{"compound": "Ti3SnC2 MAX phase", "method": "the bands' velocities (r2SCAN, with PBEsol's spin-orbit correction)", "plasma frequency (r2SCAN, with any SOC correction) [eV]": 3.97}
{"compound": "lead(II) selenide", "space_group": "Pm-3m, no. 221", "method": "r2SCAN+rVV10", "shear modulus [GPa]": 17, "elastic modulus [GPa]": 46, "experiment": "PbSe (Fm-3m): shear modulus = 25.4 GPa, Young's modulus = 64.8 GPa"}
{"compound": "lanthanum dititanate", "space_group": "Cmc2_1, no. 36", "method": "r2SCAN+rVV10", "shear modulus [GPa]": 76, "elastic modulus [GPa]": 196}
{"compound": "Sr7Pt3", "space_group": "P6_3mc, no. 186", "method": "r2SCAN meta-GGA", "calculated bandgap [eV]": 0.0}
{"compound": "KYCu2P2", "space_group": "P-3m1, no. 164", "method": "DFT (PBEsol)", "electrical resistivity due to phonon scattering at room temperature along the least resistive direction [uOhm cm]": 30.66, "electrical resistivity anisotropy ratio (max/min)": 97.32, "resistivity due to phonon scattering at 77 K, calculated with Ziman's formula [uOhm cm]": 5.91, "temperature coefficient of the phonon-limited resistivity at room temperature [% per K]": 0.378, "Drude relaxation time at room temperature [fs]": 20.6, "PBEsol plasma energy [eV]": 2.28}
{"compound": "LiSiB", "space_group": "P6_3mc, no. 186", "method": "r2SCAN for the defects, against the other code's G0W0 band edges", "p-type Fermi-level pinning energy relative to the G₀W₀ valence band maximum [eV]": -0.64, "depth of the n-type pinning level below the G₀W₀ quasiparticle CBM [eV]": 1.09}
{"compound": "alpha-Co3Sn2", "method": "DFT (PBEsol)", "calculated bandgap [eV]": 0.0}
{"compound": "Ag2CdSnTe3S", "space_group": "Cm, no. 8", "method": "HSE06 hybrid DFT", "magnetization M [μ_B/atom]": 0.0}